DFT results

crystal & space group & case & functional & lowest zone-centre optic mode frequency (negative when imaginary) [cm-1] \\
\hline
Sr2HfSnO6 & Fm-3m, #225 & under an applied pressure of 4 GPa & MACE-MPA-0 (machine-learned potential) & -169.9 \\